Computed values

[LAK ΔSCF on r2SCAN geometries] amorphous ternary oxide containing indium and zinc in a mole ratio of 1 to 1, O atom (neighbours Zn at 1.99 Å (which has 4 O), In at 2.13 Å (5 O), In at 2.14 Å (5 O), In at 2.15 Å (5 O); 2.81 Å from the defect) at an O vacancy (charge +2; the missing O was bonded to 3 In and 1 Zn; nearest metals In at 2.0 Å, Zn at 2.2 Å, In at 2.4 Å, In at 2.5 Å and In at 3.5 Å) (remark: not checked against measurements; a learned potential made the glass; without the cell's charged background, about 0.2 eV higher per unit of positive charge): O 1s chemical shift in binding energy, referenced to the average of all O sites in the defect-free film = 0.88 eV
[HSE06] SiO2/GaN(1-100) stack, N atom (bonded to 4 Ga at 1.95 to 1.97 Å; 3.2 Å from the defect's centre; 3.5 Å into the GaN from the interface) at an N vacancy (charge 0; spin moment 1 μB; 4.4 Å into the GaN from the interface) in a stack (remark: one small model of the interface): N IAO charge (ground state) = -0.85 e
[HSE06] O-vacancy complex with 2 N in place of 2 neighboring O, near the interface between amorphous La2O3 and the amorphous SiO2 beneath it, 1.8 Å into the a-La2O3 from interface 1 (remark: one site in one model; the defect moves or rebonds away from this site; a lower structure may be missing; involves a charge at which two N have bonded as N2 or its anion; includes a wider rearrangement of the stack; an unsure charge correction; not checked against measurements): passivation reaction energy (negative if exothermic) exchanging atoms with N2 molecules and O2 molecules, Fermi level at mid-gap of amorphous La2O3 = 6.73 eV
[r²SCAN] tetragonal (P42/nmc) HfO2 with Ba on 3.12% of the cation sites and Mo on 3.12% of the cation sites, stress-free, one quasi-random Hf30BaMoO64 cell (remark: not checked against measurements): shortest cell edge in the pseudocubic setting = 5.091 Å, second-longest pseudocubic lattice parameter = 5.098 Å, maximum pseudocubic lattice parameter = 5.255 Å